First-principles data

We ran HSE06 (relaxed in HSE06) on H at an interstitial site in amorphous In-Ge oxide (In:Ge = 5:1 at. ratio) (realization no. 6 of the 155-atom cell) (remark: a learned potential made the glass; not checked against measurements; the RPA puts such levels lower in energy) and found that its level depth EC − ε(+1/-1) with each charge at its own most stable site (charge -1 limited to the hydride form) is -1.23 eV and its defect level +1/-1 below EC (positive = below the CBM), with each charge state at its minimum-energy site is -1.01 eV.